Simulation summary

At the r²SCAN level, a Zr atom occupying a Hf lattice site (next to 4 C and 2 N) in HfTiCN (space group P4mm) (doped with 12.5% zirconium) shows a length of lattice vector a of 3.154 Å, a length of lattice vector c of 8.893 Å, a doped-site bond distance d$_{avg}$, averaged over the 6 nearest neighbours of 2.261 Å and a ΔV$_{atom}$/V$_{atom}$ of 0.351 %.
At the GGA-PBE level, a Sb atom occupying a Ge lattice site in GeSi$_5$ (space group P-3m1) (on 1 of 6 sublattice sites) shows a length of lattice vector a of 3.911 Å, a length of lattice vector c of 19.21 Å, a doped-site bond distance d$_{avg}$, averaged over the 4 nearest neighbours of 2.584 Å and a ΔV$_{atom}$/V$_{atom}$ of 0.922 %.
At the r²SCAN level, a Ga atom occupying a Zn lattice site (site 1 of 5) in ordered ZnS$_{0.2}$Se$_{0.4}$Te$_{0.4}$ (space group Imm2) (doped with 10% gallium) shows a length of lattice vector a of 4.192 Å, a length of lattice vector b of 4.107 Å, a length of lattice vector c of 28.71 Å, a doped-site bond distance d$_{avg}$, averaged over the 4 nearest neighbours of 2.545 Å and a ΔV$_{atom}$/V$_{atom}$ of 1.786 %.
At the r²SCAN level, a Pb atom occupying an In lattice site in InS (space group Pnnm) (doped with 6.25% lead) shows a length of lattice vector a of 4.562 Å, a length of lattice vector b of 10.86 Å, a length of lattice vector c of 3.981 Å, a doped-site bond distance d$_{avg}$, averaged over the 4 nearest neighbours of 2.790 Å and a ΔV$_{atom}$/V$_{atom}$ of -0.831 %.